PBEsol ΔSCF on r2SCAN+rVV10 geometries predicts that a surface Si atom (bonded to F and 2 Si, and to C of the adsorbate; 1.4 Å below the adsorbate-free surface's top heavy atom) beside reacted acetic acid (inserted into a surface Si-Si bond) on fluorine-passivated Si(100)-2×1 surface with a single F on every dimer atom (coverage 0.85 per nm²) (remark: other products may be lower) has a Si 2p3/2 binding energy (referenced to the vacuum level of the adsorbate-free surface, calibrated to one measured line) of 106.83 eV and a Si 2p3/2 chemical shift referenced to the substrate's own Si 2p3/2 line of 1.20 eV.